Computed values

r²SCAN predicts that rhombohedral Ga3Ni4Ta (space group R-3m) has a shear modulus of 54.9 GPa, a Young's modulus of 150 GPa, a Poisson ratio of 0.37, a density of 10.3 g/cm³, a hydrostatic bulk modulus of 186 GPa and a universal anisotropy index of 1.5.